At the r2SCAN+rVV10 level, a surface Ta atom (bonded to 2 H and 10 Ta, and to Si of the adsorbate; 0.1 Å above the adsorbate-free surface's top heavy atom; one of 2 alike) beside reacted trisilylamine (split into H3NSi3 (on Ta) and 6 × H (on Ta)) on Ta(110) (clean surface) (adsorbed at an areal density of 0.81/nm²) (remark: other products may be lower) shows a smallest bonded Ta–H distance of 1.99 Å, a maximum bond distance r_max(Ta–H) of 2.00 Å, a shortest Ta–Ta bond length of 2.78 Å, a longest Ta-Ta bond distance of 3.46 Å and a Ta–Si bond length to the adsorbate of 2.52 Å.